H_i (intralayer) in free-standing monolayer 1T-PtS2 | rev-vdW-DF2 (remark: the same atoms are lower as another defect; not checked against measurements) | binding energy of the free neutral atom to the sheet (positive if bound) -0.28 eV